Within r2SCAN on PBEsol geometries, molybdenum atoms randomly occupying silicon lattice sites in MoSi2 (I4/mmm, tetragonal) (5.8 per 100 lattice sites, i.e. 9% of the Si sublattice, ferromagnetic initialization) (remark: this functional tends to overestimate metals' moments; relaxed without spin) is found to have a mean size of an atom's magnetic moment of 0.00 μB and a largest size of an atom's magnetic moment of 0.09 μB.